Computed values

When C10H12Cl2AgN4O2 in P-1 (at 6 GPa) is calculated with SOGGA (remark: doubtful: the average over energy may be far from the value at the Fermi level itself, and can even change the other way), the density of states within about 0.4 eV of the Fermi level is 0.086 states/eV per atom. We ran DFT-PBEsol on Fe3Mn2Pt4Ni3 in P2/m (remark: not the ground state) and found that its density of states within about 0.4 eV of the Fermi level is 1.061 states/eV per atom, its spin polarisation near the Fermi level is -6.56 % and its largest spin moment on one atom is 3.053 μB. We ran TM on Ti4S6TeSe in No. 1 (in the Mo4S6TeSe lattice) and found that its density of states within about 0.4 eV of the Fermi level is 0.508 states/eV per atom. When Ni2PtMnW2 in No. 99 (+1.6% equibiaxial strain in (100), other strain components zero) is calculated with hybrid DFT (HSE06), the density of states within about 0.4 eV of the Fermi level is 0.431 states/eV per atom, the spin polarisation near the Fermi level is 4.26 % and the largest spin moment on one atom is 4.091 μB. We ran DFT (r2SCAN) on Sn2W3Mo3 in No. 148 and found that its density of states within about 0.4 eV of the Fermi level is 0.523 states/eV per atom. We ran MS0 on Sn2NbZrTe8 in No. 6 (remark: doubtful: the average over energy may be far from the value at the Fermi level itself, and can even change the other way) and found that its density of states within about 0.4 eV of the Fermi level is 0.430 states/eV per atom. When Sr2Ni4Mg3Zn3 in P2/m is calculated with AM05, the density of states within about 0.4 eV of the Fermi level is 0.532 states/eV per atom and the energy relative to the Cmmm order is -21.25 meV/atom. When Ni5Ba6Se15 in No. 155 is calculated with optB88-vdW, the density of states within about 0.4 eV of the Fermi level is 0.669 states/eV per atom. We ran MS2 on NbHf3O8 in No. 115 (remark: doubtful: the average over energy may be far from the value at the Fermi level itself, and can even change the other way) and found that its density of states within about 0.4 eV of the Fermi level is 0.306 states/eV per atom. We ran DFT-PBEsol on Co2Mn2Y in No. 139 (remark: doubtful) and found that its density of states within about 0.4 eV of the Fermi level is 0.951 states/eV per atom and its largest spin moment on one atom is 2.530 μB. We ran GFN1-xTB (tight binding) on SnGe12C3 in Pm and found that its density of states within about 0.4 eV of the Fermi level is 0.131 states/eV per atom. We ran MS-PBEl on InAl7As8 in No. 164 and found that its density of states within about 0.4 eV of the Fermi level is 0.238 states/eV per atom. We ran hybrid DFT (HSE06) on orthorhombic Al6Mn (+2.4% shear deformation between [001] and [100]) and found that its density of states within about 0.4 eV of the Fermi level is 0.219 states/eV per atom. When NbTi3Si2 in No. 65 is calculated with DFT (r2SCAN), the density of states within about 0.4 eV of the Fermi level is 0.581 states/eV per atom and the energy relative to the Fmm2 order is 11.42 meV/atom. When NbZr3Sb2As2 in No. 187 is calculated with hybrid DFT (HSE06), the density of states within about 0.4 eV of the Fermi level is 0.339 states/eV per atom. We ran DFT-PBEsol on PtRhIr2Ca4N4 in No. 69 and found that its density of states within about 0.4 eV of the Fermi level is 0.372 states/eV per atom. We ran DFT (LDA) on Al2Co7 in No. 164 (FM spin arrangement) and found that its density of states within about 0.4 eV of the Fermi level is 1.339 states/eV per atom, its spin polarisation near the Fermi level is -68.69 % and its largest spin moment on one atom is 1.584 μB. We ran rSCAN on PdSbSe in P213 and found that its density of states within about 0.4 eV of the Fermi level is 0.399 states/eV per atom. When WTa4Se10 in No. 160 is calculated with r2SCAN+rVV10, the density of states within about 0.4 eV of the Fermi level is 0.516 states/eV per atom. When Ni2N in No. 60 (in the Mn2N lattice) is calculated with DFT (r2SCAN), the density of states within about 0.4 eV of the Fermi level is 0.926 states/eV per atom. We ran DFT (r2SCAN) on Ni12Fe3Mn in No. 123 (+1% [110] uniaxial strain, lateral dimensions fixed) and found that its density of states within about 0.4 eV of the Fermi level is 0.549 states/eV per atom, its spin polarisation near the Fermi level is -46.80 %, its largest spin moment on one atom is 3.679 μB, its energy relative to the unstrained cell is 1.270 meV/atom and its uniaxial stress, positive in tension is 3.622 GPa. We ran DFT (r2SCAN) on Ta2HfC in No. 65 (ordered Cmmm structure with 67% unlike-atom pairs) and found that its density of states within about 0.4 eV of the Fermi level is 0.464 states/eV per atom. We ran DFT (LDA) on SnGaMg5Ca in No. 15 and found that its density of states within about 0.4 eV of the Fermi level is 0.332 states/eV per atom. When NbTaCuSb3 in No. 24 is calculated with DFT (r2SCAN), the density of states within about 0.4 eV of the Fermi level is 0.523 states/eV per atom. We ran DFT (LDA) on L10 GaMn in No. 123 ([110] axis strained uniaxially by +3%) (remark: not the ground state) and found that its density of states within about 0.4 eV of the Fermi level is 1.487 states/eV per atom and its largest spin moment on one atom is 1.858 μB. We ran TASK on AlIrNbLi in No. 131 and found that its density of states within about 0.4 eV of the Fermi level is 0.243 states/eV per atom. We ran optB88-vdW on W5Te8 in C2/m (-1.5% uniaxial strain along [001]) and found that its density of states within about 0.4 eV of the Fermi level is 0.566 states/eV per atom. We ran r2SCAN-L on MoSn3S2Se6 in P3m1 (remark: doubtful: the average over energy may be far from the value at the Fermi level itself, and can even change the other way) and found that its density of states within about 0.4 eV of the Fermi level is 0.300 states/eV per atom. When Ga2CuTe4 in No. 42 is calculated with DFT (LDA), the density of states within about 0.4 eV of the Fermi level is 0.442 states/eV per atom. When Pb2Zr3HfAs2 in No. 156 is calculated with mBEEF, the density of states within about 0.4 eV of the Fermi level is 0.665 states/eV per atom. We ran DFT (r2SCAN) on Ni2Co2Ti3ZrGe4 in No. 6 (under 3 GPa pressure) and found that its density of states within about 0.4 eV of the Fermi level is 0.679 states/eV per atom. We ran BLYP on Hf3CrSc3N8 in No. 166 and found that its density of states within about 0.4 eV of the Fermi level is 0.273 states/eV per atom, its spin polarisation near the Fermi level is 65.52 % and its largest spin moment on one atom is 2.138 μB.